Simulation summary

crystal & symmetry & system & theory & remark & ΔH$_{f}$ [eV/atom] \\
\hline
Li$_{2}$BaSiSe$_{4}$ & I-42m, no. 121 & - & HSE06 & - & -1.39 \\
ZrSn3S7Se & R3m & - & PBEsol & - & -0.65 \\
Ag$_{2}$GeTe$_{3}$ & Cmc2$_{1}$, no. 36 & - & SevenNet-0 (machine-learned potential) & - & -0.11 \\
ZrSiSe4 & I41/a & - & PBEsol & - & -0.72 \\
In5AlSb3As3 & P3m1 & - & r2SCAN & - & -0.30 \\
BaSrTi2O6 & Cm & - & PBEsol & - & -3.21 \\
Ag$_{3}$POS$_{3}$ & Cm, no. 8 & - & optB88-vdW & - & -0.48 \\
NbRh & P2/m, no. 10 & - & r2SCAN & - & -0.44 \\
Cu$_{3}$NbSe$_{4}$ & I-42m, no. 121 & - & r2SCAN & - & -0.46 \\
Cd$_{4}$SnSe$_{2}$Te$_{3}$ & R3m, no. 160 & - & PBEsol & - & -0.35 \\
Nb2MoO6 & P-31m & - & MS-PBEl & doubtful: it includes the strain energy of another functional's geometry & -2.08 \\
CrSn$_{3}$ & I4/mmm, no. 139 & - & LDA & doubtful: it includes the strain energy of another functional's geometry & 0.48 \\
Mg3ScTe4 & Cmmm & - & r2SCAN & - & -1.02 \\
TlLi$_{2}$BiCl$_{6}$ & R-3, no. 148 & - & HSE06 & - & -1.40 \\
PtNi$_{3}$Cu$_{3}$Al & R3m, no. 160 & - & rev-vdW-DF2 & doubtful: it includes the strain energy of another functional's geometry & -0.16 \\
GaAl$_{4}$P$_{4}$Sb & R3m, no. 160 & - & PBEsol & - & -0.39 \\
Sc$_{5}$Fe$_{4}$Pd & P4/mmm, no. 123 & - & r2SCAN & - & -0.15 \\
Rb$_{3}$TaTe$_{4}$ & I-43m, no. 217 & - & PBEsol & - & -0.71 \\
TaNb2W5 & Cmmm & - & PET-MAD-S 1.6 (machine-learned potential) & - & -0.05 \\
CaLaCu$_{2}$Pb$_{2}$ & P-3m1, no. 164 & - & MACE-MPA-0 (machine-learned potential) & - & -0.35 \\
Pt4AuNi5 & P4/mmm & - & OFR2 & doubtful: it includes the strain energy of another functional's geometry & -0.06 \\
orthorhombic Nb-V-Pt compound NbVPt14 & Imm2 & - & PBEsol & - & -0.24 \\
Mo2ReSSe5 & Cm & - & r²SCAN+D3(BJ) & - & -0.60 \\
FeNiF$_{6}$ & R-3, no. 148 & - & TPSS & doubtful: it includes the strain energy of another functional's geometry & -1.83 \\
SrFe2Se6 & P-31m & - & r2SCAN & doubtful: the cells may be in different spin or electronic states, so their differences needn't come from the stated change & -0.54 \\
Mg3NbIr4 & I4/mmm & - & mBEEF & doubtful: it includes the strain energy of another functional's geometry & -0.51 \\
Al$_{5}$N$_{2}$As$_{2}$Sb & Cm, no. 8 & - & PET-MAD-S 1.6 (machine-learned potential) & - & -0.57 \\
Pd$_{2}$Cu$_{2}$Sn & C2/m, no. 12 & - & PET-OMat-S (machine-learned potential) & - & -0.27 \\
ReTiSe$_{4}$ & Cmmm, no. 65 & - & r²SCAN+rVV10 & doubtful: it includes the strain energy of another functional's geometry & -0.52 \\
Sr2LuInTe4 & Imma & C2/m order with 62% unlike pairs & r2SCAN & - & -1.48 \\
beta-AgAlO$_{2}$ & - & - & TM & doubtful: it includes the strain energy of another functional's geometry & -1.92 \\
Ti$_{3}$HfO & Pm-3m, no. 221 & - & PBEsol & - & -1.14 \\